{"formula": "Y5B2", "sg": "P21/c", "xc": "r²SCAN", "density [g/cm³]": 4.42, "energy above competing phases [meV/atom]": 23, "cohesive energy [eV/atom]": 4.96, "states at Fermi level [per eV per atom]": 0.71}
{"formula": "LaCr3", "sg": "P4/nmm", "xc": "r²SCAN", "largest atomic moment [μB]": 3.16, "magnetisation [T]": 0.00, "size of the spin polarisation at Fermi level [%]": 0.00}
{"formula": "HfTa2O7", "sg": "Pnma", "xc": "r2SCAN+rVV10", "formation energy [eV/atom]": -3.30}
{"formula": "GeRuSiO6", "sg": "P1", "xc": "r²SCAN", "largest atomic moment [μB]": 1.23, "size of the spin polarisation at Fermi level [%]": 8}